DFT results

* VSnTe4 (P2/m, No. 10): PBE DOS within ~0.2 eV of EF 0.725 states/eV per atom, near-EF spin polarization 28.09 %, maximum local spin moment 1.224 μB
* NbW2 (I4/mmm, No. 139): r2SCAN DOS within ~0.2 eV of EF 0.378 states/eV per atom, mean magnitude of the group velocity on the Fermi surface 8.393 10⁵ m/s